First-principles data

PbCu2O4 (lead copper oxide) (#88) by r2SCAN+U → D_calc 8.67 g cm⁻³, energy relative to competing phases 10 meV per atom
FeB-type YPt by DFT (PBEsol) → D_calc 11.00 g cm⁻³, energy relative to competing phases -91 meV per atom, N(EF) 0.57 per eV per atom
magnesium acetylide (MgC2) (#136) by DFT (r2SCAN) → D_calc 2.10 g cm⁻³, energy relative to competing phases 310 meV per atom, cohesive energy of the solid 5.34 eV per atom [experiment: density 2.07 g/cm³ (tetragonal)]
KNaCaY2ZrSb2TeBr2 (#129) by DFT-LDA → D_calc 4.97 g cm⁻³, energy relative to competing phases 50 meV per atom, N(EF) 0.36 per eV per atom
SmTiO2N (Pc) by DFT (r2SCAN) → D_calc 6.86 g cm⁻³
AgTa4S8 (silver tantalum sulfide) (#194) by DFT (r2SCAN) → D_calc 6.96 g cm⁻³, energy relative to competing phases -11 meV per atom, cohesive energy of the solid 5.61 eV per atom, N(EF) 0.40 per eV per atom
Bi4V2O11 (P21/c) by DFT (r2SCAN) → D_calc 7.53 g cm⁻³, cohesive energy of the solid 4.81 eV per atom
K5As4 (potassium arsenide) (#12) by DFT (PBEsol) → D_calc 2.90 g cm⁻³, energy relative to competing phases -10 meV per atom, N(EF) 0.19 per eV per atom
Al18AsN17 (#26) by DFT (r2SCAN) → D_calc 3.39 g cm⁻³, energy relative to competing phases 80 meV per atom, cohesive energy of the solid 5.63 eV per atom
tetragonal BaNi2As2 by DFT (r2SCAN) → D_calc 6.68 g cm⁻³, energy relative to competing phases -7 meV per atom, cohesive energy of the solid 4.16 eV per atom, N(EF) 0.70 per eV per atom
CsKPbTiO4 (#146) by DFT (r2SCAN) → D_calc 4.61 g cm⁻³, energy relative to competing phases 18 meV per atom, cohesive energy of the solid 4.82 eV per atom
Na4PtOS2 (#55) by DFT (r2SCAN) → D_calc 4.31 g cm⁻³, energy relative to competing phases 102 meV per atom, cohesive energy of the solid 3.51 eV per atom
Cr8Se13 (P3) by DFT (r2SCAN) → D_calc 5.62 g cm⁻³, energy relative to competing phases 27 meV per atom, cohesive energy of the solid 3.66 eV per atom, N(EF) 0.30 per eV per atom
InAsSe3 (#36) by rev-vdW-DF2 → D_calc 5.69 g cm⁻³, energy relative to competing phases -6 meV per atom
Y7Cu15ZnTaO32 (P1) by r2SCAN+U → D_calc 6.44 g cm⁻³, energy relative to competing phases 32 meV per atom
lithium antimonate (LiSbO3) (#52) by r2SCAN+rVV10 → D_calc 5.47 g cm⁻³, energy relative to competing phases -48 meV per atom, cohesive energy of the solid 4.47 eV per atom